At the DFT (r2SCAN) level, Ba2FeTaO6 in P4/mmm shows a density of states within about 0.2 eV of the Fermi level of 0.139 states/eV per atom, a spin polarisation near the Fermi level of -67.72 % and a largest spin moment on one atom of 3.985 μB. According to DFT (PBEsol), theta-CuGa2 in P4/mmm (+4.5% biaxial strain in the (001) plane) has a density of states within about 0.2 eV of the Fermi level of 0.313 states/eV per atom and a mean in-plane stress, positive in tension of 5.157 GPa. At the DFT (r2SCAN) level, a 2D slab of CuTe shows a density of states within about 0.2 eV of the Fermi level of 0.333 states/eV per atom. At the DFT-LDA level, NbMoCo₂ in Cmmm, #65 shows a density of states within about 0.2 eV of the Fermi level of 0.928 states/eV per atom and a mean Fermi velocity of 4.089 10⁵ m/s.